According to DFT-r2SCAN, Gd incorporated on the Hf sublattice in ordered Hf<sub>0.5</sub>Zr<sub>0.5</sub>O<sub>2</sub> [#4] (ordered phase of the alloy) has a unpaired electrons outside 4f shells (charge +1) of 0.0, a unpaired electrons outside 4f shells (charge 0) of 1 and a unpaired electrons outside 4f shells (charge -1) of 0.0.

At the DFT-r2SCAN level, Cr on Dy's site in Dy2O3 [Ia-3] (on the 8a site with 6 O neighbours at a mean 2.28 Å) shows a unpaired electrons outside 4f shells (charge +3) of 0.0, a unpaired electrons outside 4f shells (charge +2) of 1, a unpaired electrons outside 4f shells (charge +1) of 2, a unpaired electrons outside 4f shells (charge 0) of 3 and a unpaired electrons outside 4f shells (charge -1) of 4.